Simulation summary

At the PBEsol level, defect chalcopyrite CdGa2Te4 in I-4 (+3.6% biaxial strain in the (001) plane, other dimensions held) shows an E$_{strained}$ − E$_{unstrained}$ of 14.08 meV/atom and a half-trace of the in-plane stress tensor (compression negative) of 1.903 GPa.

At the PBEsol level, InGaPAs in #6 (under biaxial strain of +3% in the (100) plane, other dimensions fixed) shows an E$_{strained}$ − E$_{unstrained}$ of 20.05 meV/atom and a half-trace of the in-plane stress tensor (compression negative) of 4.226 GPa.

At the PET-OMat-S (machine-learned potential) level, 4H-SiC (under uniaxial strain of -0.8% in the [0001] direction) shows an E$_{strained}$ − E$_{unstrained}$ of 1.137 meV/atom and a uniaxial stress (tension positive) of -4.329 GPa.

According to PBEsol, PdCu4Al4Sn in Cm (+0.5% biaxial strain in the (001) plane) has an E$_{strained}$ − E$_{unstrained}$ of 0.356 meV/atom and a half-trace of the in-plane stress tensor (compression negative) of 0.985 GPa.

According to MACE-MPA-0 (machine-learned potential), GeSi2N4 in Pm (-1.5% biaxial strain in the (100) plane) has an E$_{strained}$ − E$_{unstrained}$ of 6.628 meV/atom and a half-trace of the in-plane stress tensor (compression negative) of -6.404 GPa.

At the PET-OMat-S (machine-learned potential) level, the titanium vanadium tungsten nitride TiV$_{2}$WN$_{4}$ in #25 (under biaxial strain of +1.6% in the (001) plane, other dimensions fixed) shows an E$_{strained}$ − E$_{unstrained}$ of 12.16 meV/atom and a half-trace of the in-plane stress tensor (compression negative) of 12.58 GPa.

According to PBE, ordered CdSe$_{0.25}$Te$_{0.75}$ in #156 (under biaxial strain of +2% in the (0001) plane, other dimensions fixed) has an E$_{strained}$ − E$_{unstrained}$ of 7.026 meV/atom and a half-trace of the in-plane stress tensor (compression negative) of 1.528 GPa.

At the SevenNet-0 (machine-learned potential) level, Pb$_{2}$SbVO$_{6}$ in #25 (under uniaxial strain of +1% in the [010] direction) shows an E$_{strained}$ − E$_{unstrained}$ of 0.688 meV/atom and a uniaxial stress (tension positive) of 1.647 GPa.

According to rVV10, t-HfO$_{2}$ (under biaxial strain of +1.5% in the (001) plane, other dimensions fixed) has an E$_{strained}$ − E$_{unstrained}$ of 8.739 meV/atom and a half-trace of the in-plane stress tensor (compression negative) of 8.270 GPa.

According to BLYP, an atomically thin sheet of WAsBr (in-plane ε$_{xx}$ = ε$_{yy}$ = +2%) has an E$_{strained}$ − E$_{unstrained}$ of 7.224 meV/atom and a mean in-plane 2D stress (positive = tensile) of 1.710 N/m.

At the PBEsol level, ordered Mg$_{0.75}$Zn$_{0.25}$O in #166 (under uniaxial strain of -0.5% in the [0001] direction) shows an E$_{strained}$ − E$_{unstrained}$ of 0.215 meV/atom and a uniaxial stress (tension positive) of -1.464 GPa.

At the PBEsol level, GeSiO4 in C2 (-0.75% biaxial strain in the (001) plane) shows an E$_{strained}$ − E$_{unstrained}$ of 0.483 meV/atom and a half-trace of the in-plane stress tensor (compression negative) of -0.450 GPa.

According to PBE, ordered In$_{0.5}$Ga$_{0.5}$N in #156 (under biaxial strain of +3% in the (11$\bar{2}$0) plane, other dimensions fixed) has an E$_{strained}$ − E$_{unstrained}$ of 23.98 meV/atom and a half-trace of the in-plane stress tensor (compression negative) of 8.781 GPa.

According to r2SCAN, an atomically thin sheet of Sb$_{2}$Te$_{3}$ (in-plane ε$_{xx}$ = ε$_{yy}$ = +1%) has an E$_{strained}$ − E$_{unstrained}$ of 1.622 meV/atom and a mean in-plane 2D stress (positive = tensile) of 0.799 N/m.

According to LDA, ordered Hg$_{0.8}$Zn$_{0.2}$Te in #119 (ε$_{biax}$ = +2.25% in the (110) plane) has an E$_{strained}$ − E$_{unstrained}$ of 4.288 meV/atom and a half-trace of the in-plane stress tensor (compression negative) of 0.964 GPa.

According to PBEsol, HfSnSi2O8 in I-4m2 (+2% biaxial strain in the (110) plane, other dimensions held) has an E$_{strained}$ − E$_{unstrained}$ of 13.13 meV/atom and a half-trace of the in-plane stress tensor (compression negative) of 9.405 GPa.

According to SevenNet-l3i5 (machine-learned potential), CoCuGaSb in Pmc21 (+2% biaxial strain in the (001) plane, other dimensions held) has an E$_{strained}$ − E$_{unstrained}$ of 6.673 meV/atom and a half-trace of the in-plane stress tensor (compression negative) of 3.115 GPa.

According to PET-OMat-S (machine-learned potential), intermetallic W$_{3}$Re in #71 (+1.6% strain along [010], no Poisson relaxation) has an E$_{strained}$ − E$_{unstrained}$ of 6.111 meV/atom and a uniaxial stress (tension positive) of 7.520 GPa.

According to PBEsol, AuIn4 in Ccce (-2% biaxial strain in the (010) plane) (remark: doubtful) has an E$_{strained}$ − E$_{unstrained}$ of 4.342 meV/atom.

According to SevenNet-0 (machine-learned potential), SnGeSeS$_{3}$ in #1 (-1.5% strain along [001], no Poisson relaxation) has an E$_{strained}$ − E$_{unstrained}$ of 0.524 meV/atom and a uniaxial stress (tension positive) of -0.394 GPa.

At the PET-OMat-S (machine-learned potential) level, Ti8C5 in R-3m (+0.5% biaxial strain in the (11-20) plane) shows an E$_{strained}$ − E$_{unstrained}$ of 0.701 meV/atom and a half-trace of the in-plane stress tensor (compression negative) of 1.792 GPa.

At the LDA level, Ga$_{2}$Al$_{3}$PSb$_{4}$ in #160 (ε$_{biax}$ = -1% in the (0001) plane) shows an E$_{strained}$ − E$_{unstrained}$ of 2.192 meV/atom and a half-trace of the in-plane stress tensor (compression negative) of -1.348 GPa.

According to PBEsol, the magnesium cadmium zinc oxide Mg$_{6}$CdZnO$_{8}$ in #10 (ε$_{biax}$ = +1% in the (010) plane) has an E$_{strained}$ − E$_{unstrained}$ of 1.780 meV/atom and a half-trace of the in-plane stress tensor (compression negative) of 3.267 GPa.

According to PBEsol, α-WO$_{3}$ in #129 (ε$_{biax}$ = -0.5% in the (100) plane) has an E$_{strained}$ − E$_{unstrained}$ of 0.693 meV/atom and a half-trace of the in-plane stress tensor (compression negative) of -1.348 GPa.